| compound | symmetry | functional | density [g/cm³] | energy above competing phases [meV/atom] | experiment |
|---|---|---|---|---|---|
| ZrSe2 | P6_3mc | optB86b-vdW | 5.39 | 7 | ZrSe2 (P-3m1): density = 5.47 g/cm³ |